First-principles data

Task: estimate the r2SCAN+U result for the (010) surface of YNi<sub>2</sub>InO<sub>7</sub> in Imma (no spin).
Answer: surface energy σ 1.98 J/m2

Q: What does r2SCAN give for the (102) surface of Mg<sub>2</sub>GaSbN<sub>4</sub> in I-4 (remark: may be polar)?
A: The surface energy σ is 1.99 J/m2.

Task: estimate the r2SCAN result for the (10-1) surface of Pb<sub>3</sub>MoO<sub>6</sub> in P-1.
Answer: surface energy σ 0.29 J/m2

Task: estimate the r2SCAN+D4 result for the (100) surface of SbTeI in Pnma.
Answer: surface energy σ 0.18 J/m2